Calculated properties

At the PBE0-D3(BJ) level, gaseous HfI3 shows an interatomic distance between the central hafnium atom and the iodine atom of the ligand of 2.665 Å, an IAO charge on the central Hf of 0.73 e and a q(Hf) of the central atom from Bader analysis of 1.67 e.

According to r2SCAN, H_i in beta-Si3N4 [P63/m] (spin magnetic moments of 0 and 1 μB in charge states +1 and 0, respectively, metastable in charge state 0) (remark: one charge is never the lowest (negative U); this method missed its lab check) has an ε(0/1+) − Ev of 4.58 eV and an Ec − ε(0/1+) of 0.40 eV.

According to ωB97M-V/SMD//B3LYP-D4, the first transition state in the aqueous cleavage of the Si-Si bond of Si(OH)3-SiH3 (a cluster model of silicon) by HF (1 further explicit water, etchant at 1 mol/L, associative path; at this point: Si-F forms and 2 H transfers) has a Wiberg index of the scissile Si–Si bond to the leaving group of 0.89, an IAO partial charge of the central Si of 1.54 e, an IAO-derived partial atomic charge on the Si being displaced of 0.30 e and a Wiberg bond index of the forming Si–F bond of 0.30.

According to scalar-relativistic Hartree-Fock, the gallium–antimony neutral-atom pair in isolation (lowest state found, classical two-body scattering using the repulsive portion of V(R), COM collision energy) (remark: not checked against measurements) has a momentum-transfer cross section at 100 eV of 4.53 Å², a momentum-transfer cross section at 300 eV of 2.90 Å², a momentum-transfer cross section at 1000 eV of 1.63 Å² and a momentum-transfer cross section at 3000 eV of 0.850 Å².